Computed values

r²SCAN on r²SCAN+rVV10 geometries gives one H2 molecule in amorphous ZrO2 (remark: not checked against measurements; a learned potential made the glass; for the intact gas, which may also react with the glass) a solution energy at the lowest site (from the free gas, negative if bound, median over 5 cells) of 0.22 eV.